| Formula | System | Theory | Remark | Result |
|---|---|---|---|---|
| decomposition of adsorbed Hf(NH)Br2 to adsorbed HfBr2 and adsorbed NH on Hf/N-terminated HfN(100) | - | harmonic transition-state theory on rev-vdW-DF2 | this method missed its lab check on barriers; the program warned about an electronic state | log10 k_f(200 °C) in s⁻¹ -9.4; log10 k_f(300 °C) in s⁻¹ -5.4; log10 k_f(400 °C) in s⁻¹ -2.7; 300 °C reverse rate constant per site at unit coverages, log10(k/s⁻¹) 7.8 |
| CH2CHCH2* → CH2CCH2* + H* on Ir(211) | - | harmonic transition-state theory on RPBE//rev-vdW-DF2 | - | log10 k_f(200 °C) in s⁻¹ 5.0; log10 k_f(300 °C) in s⁻¹ 6.3; log10 k_f(400 °C) in s⁻¹ 7.3; 300 °C reverse rate constant per site at unit coverages, log10(k/s⁻¹) 7.9 |
| reaction Ru(chd)(CO)* → Ru(chd)* + CO* on Al-terminated RuAl(100) | chd: 1,3-cyclohexadiene | harmonic transition-state theory on RPBE//rev-vdW-DF2 | the saddle has no imaginary mode on a rigid slab | log10 k_f(200 °C) in s⁻¹ -6.0; log10 k_f(300 °C) in s⁻¹ -2.8; log10 k_f(400 °C) in s⁻¹ -0.6; 300 °C reverse rate constant per site at unit coverages, log10(k/s⁻¹) 4.1 |
| reaction Pt(CH3)(Cp)* → Pt(Cp)* + CH3* on Si-terminated PtSi(011) (axes b < a < c) | - | harmonic transition-state theory on r2SCAN+rVV10//rev-vdW-DF2 | the same calculation in rev-vdW-DF2 missed its lab check on barriers; the surface itself rearranges; the saddle is mainly another motion than the bond's breaking | log10 k_f(200 °C) in s⁻¹ 9.0; log10 k_f(300 °C) in s⁻¹ 9.7; log10 k_f(400 °C) in s⁻¹ 10.2 |